Computed values

YbNi2B2C (I4/mmm) was studied in DFT-r2SCAN, where its NN B–C separation equals 1.48 Å, its NN Ni–B separation equals 2.07 Å and its NN Yb–C separation equals 2.47 Å.

Within r2SCAN+U, jacobsite (manganese ferrite) is found to have a NN Mn–O separation of 2.01 Å and a NN Fe–O separation of 2.04 Å.

Within r2SCAN+rVV10, LiS6Ti3 (P-3m1, trigonal) is found to have a NN Ti–S separation of 2.40 Å and a NN Li–S separation of 2.55 Å.

Within DFT-r2SCAN, AgScZn10 (Pmmm, orthorhombic) is found to have a shortest Zn–Zn bond length of 2.43 Å, a NN Ag–Zn separation of 2.81 Å and a NN Sc–Zn separation of 3.00 Å.

HO8P2RbZn2 (P-1, triclinic) was studied in DFT-r2SCAN, where its NN H–O separation equals 1.00 Å, its NN P–O separation equals 1.52 Å, its NN Zn–O separation equals 1.90 Å and its NN Rb–O separation equals 2.84 Å.

BiInS3 (Pnma, orthorhombic) was studied in r2SCAN+rVV10, where its NN In–S separation equals 2.56 Å and its NN Bi–S separation equals 2.66 Å.

Mg3MoN4 (Pmn21, orthorhombic) was studied in DFT-r2SCAN, where its NN Mo–N separation equals 1.84 Å and its NN Mg–N separation equals 2.06 Å.

Within DFT-r2SCAN, BaO6Ta4 (P4/mmm, tetragonal) is found to have a NN Ta–O separation of 2.09 Å and a NN Ba–O separation of 2.87 Å.

Within r2SCAN+rVV10, Ag2NpI6 (R3) is found to have a NN Np–I separation of 3.00 Å and a NN Ag–I separation of 3.02 Å.

Within DFT-r2SCAN, M-Nb2O5 (I4/mmm) is found to have a NN Nb–O separation of 1.77 Å.

Gd2Mo3O12 (P-421m) was studied in DFT-r2SCAN, where its NN Mo–O separation equals 1.75 Å and its NN Gd–O separation equals 2.27 Å.

C9H6O8Pb2 (P-1, triclinic) was studied in r2SCAN+rVV10, where its NN H–O separation equals 0.98 Å, its NN H–C separation equals 1.08 Å, its NN C–O separation equals 1.25 Å, its shortest C–C bond length equals 1.39 Å and its NN Pb–O separation equals 2.35 Å.

Within DFT-r2SCAN, La3Mg2Au3Tl (Amm2) is found to have a NN Mg–Au separation of 2.76 Å, a NN Au–Tl separation of 3.04 Å and a NN La–Au separation of 3.12 Å.

Within r2SCAN+rVV10, BiF3 (Imm2) is found to have a NN Bi–F separation of 2.18 Å.

BaF5Sb (Pbcm, orthorhombic) was studied in DFT-r2SCAN, where its NN Sb–F separation equals 1.99 Å and its NN Ba–F separation equals 2.66 Å.

Within DFT-r2SCAN, titanium dioxide(B) (C2/m, monoclinic) is found to have a NN Ti–O separation of 1.76 Å.

indium titanate (Pnma, orthorhombic) was studied in DFT-r2SCAN, where its NN Ti–O separation equals 1.81 Å and its NN In–O separation equals 2.12 Å.

chalcopyrite MgSiAs2 (I-42d) was studied in DFT-r2SCAN, where its NN Si–As separation equals 2.36 Å and its NN Mg–As separation equals 2.62 Å.

Within DFT-r2SCAN, LiEr3Hg2 (Cmmm) is found to have a NN Er–Hg separation of 3.03 Å and a NN Li–Er separation of 3.13 Å.

Within r2SCAN+rVV10, Cu3Sr2 (P-3m1, trigonal) is found to have a shortest Cu–Cu bond length of 2.45 Å and a NN Sr–Cu separation of 2.93 Å.

Within DFT-r2SCAN, Bi2Nb3S6 (P63/mcm, hexagonal) is found to have a NN Nb–S separation of 2.47 Å and a NN Bi–S separation of 2.82 Å.

Within DFT-r2SCAN, CRu3Th (Pm-3m, cubic) is found to have a NN Ru–C separation of 2.10 Å and a NN Th–Ru separation of 2.98 Å.

Within r2SCAN+rVV10, AgInTe3Zn (Cm, monoclinic) is found to have a NN Zn–Te separation of 2.60 Å, a NN Ag–Te separation of 2.75 Å and a NN In–Te separation of 2.76 Å.

AlBaCaPt (R3m, rhombohedral) was studied in r2SCAN+rVV10, where its NN Pt–Al separation equals 2.49 Å, its NN Ca–Pt separation equals 3.11 Å and its NN Ba–Al separation equals 3.45 Å.